Computed values

PBE predicts that the (010) surface of Ga3Al2P5 (space group Cm) (7.7 Å film) has an ionization potential of 5.53 eV.